First-principles data

ωB97X-D3(BJ) predicts that gaseous La(SiMe3)Cl2 (name: dichloro(trimethylsilyl)lanthanum) has a La partial atomic charge (Hirshfeld) of 0.76 e, a trimethylsilyl ligand Hirshfeld charge of -0.07 e and a q_Hirshfeld per Cl atom of -0.35 e.